Simulation summary

Within PBEsol, BaSnBi2 (Cmcm) (+3% biaxial strain in the (100) plane, other dimensions held) is found to have a theoretical band gap of 0.0 eV. Li2AgAsI6 (R-3) was studied in PBEsol, where its mean electron effective mass equals 0.44 m_e. Within TASK, Zn2MoO4 (C2/c) (remark: doubtful: the cell may not be fully relaxed) is found to have a hole mass (harmonic mean over directions) of 0.423 m_e. La2CuN3 (Immm) (+1.2% biaxial strain in the (100) plane) was studied in HSE06, where its volume equals 15 Å³/atom. NaPrRuH6 (P4/nmm) was studied in HSE06, where its largest spin moment on one atom equals 1.903 μB. zirconium monosulfide (P-62m) was studied in PBEsol, where its elastic constant C33 equals 233.4 GPa, its elastic constant C44 equals 80.92 GPa, its Poisson's ratio (Hill average) equals 0.314, its longitudinal speed of sound in a polycrystal equals 6.152 km/s, its transverse speed of sound in a polycrystal equals 3.205 km/s and its elastic Debye temperature equals 398.8 K. SnPSe (Pnna) (-3% biaxial strain in the (001) plane, other dimensions held) was studied in HSE06, where its theoretical smallest direct gap equals 2.219 eV. Within rVV10, C10H12Br2CuN4O2 (P-1) (at 2 GPa) is found to have a net magnetic moment of 0.0 μB/atom. BiTl2FeO6 (P1) (spins up-up-down) was studied in r²SCAN, where its largest spin moment on one atom equals 3.876 μB and its energy relative to the parallel start equals -17.92 meV per Fe atom. Within GAM, AgNiI4 (C2) (+3% shear strain between [010] and [100]) is found to have a largest spin moment on one atom of 1.157 μB. Within r²SCAN, KCdCO3Cl (P-6m2) is found to have a theoretical smallest direct gap of 2.143 eV. ordered MgZr0.5Ti0.5O3 (R3) was studied in r²SCAN, where its lattice constant a equals 5.175 Å, its lattice constant c equals 13.99 Å, its density equals 4.356 g/cm³, its mean distance to the nearest neighbour equals 1.970 Å, its shortest distance from Ti to its first shell of neighbours equals 1.893 Å and its longest distance from Ti to its first shell of neighbours equals 2.095 Å.